Computed values

| Crystal | Symmetry | System | Method | Remark | Result |
|---|---|---|---|---|---|
| intermetallic Cu2ZrPd | P4/mmm, no. 123 | - | PBEsol | - | ρ 9.144 g cm⁻³; avg. NN distance r_NN 2.682 Å; mean interatomic distance between zirconium and its 8 nearest neighbouring atoms 2.682 Å; mean interatomic distance between palladium and its 8 nearest neighbouring atoms 2.682 Å |
| Hf3VN4 | R-3m | Zr substituting for Hf (site 1 of 2), 16.7% Zr | PBEsol | - | unit-cell parameter a 3.135 Å; lattice parameter c 30.15 Å; mean dopant–neighbour distance over the 6 closest atoms 2.250 Å; volume change per atom 0.523 % |
| TaNbAsP | Imm2, no. 44 | (010) slab, 6.8 Å film | LDA | - | DOS near E_F (about ±0.2 eV) 0.553 states/eV per atom |
| TaNb2C3 (tantalum niobium carbide) | I4/mmm, no. 139 | (001) slab, 13.4 Å film | SCAN | - | electron work function 3.57 eV |
| Zr2Sn2SeS7 | - | freestanding sheet | PBEsol | - | avg. NN distance r_NN 2.549 Å; z_max − z_min of the atomic positions 3.091 Å; unit-cell parameter a 7.287 Å; unit cell dimension b 12.85 Å; mean interatomic distance between sulfur and its 3 nearest neighbouring atoms 2.571 Å; mean interatomic distance between selenium and its 3 nearest neighbouring atoms 2.699 Å |
| Ba2Cl3F | Pmc21, no. 26 | - | PBEsol | - | mean interatomic distance between chlorine and its 3 nearest neighbouring atoms 3.097 Å |
| ordered InSe0.5S0.5 | P63mc, no. 186 | freestanding sheet, 1 layer | PBE+D3(BJ) | doubtful | electron affinity 4.36 eV |
| 2H-copper indium oxide | P63/mmc, no. 194 | neutral interstitial Li, 32-atom cell | PBEsol | - | greatest distance moved by any host atom 0.347 Å |